DFT results

## clean (2 × 1) Si(001) surface, band of the Ge-H stretch of GeH bonded to three Si (one mode per cell) at the reacting site after the step SiH3CH3(g) → SiH2CH3* + H* (at neighbouring atoms of two dimers in one row (bare Ge and bare Ge)), cell area 2.4 nm²
PBEsol results
remark: the product may have lower forms
harmonic wavenumber: 1987 cm-1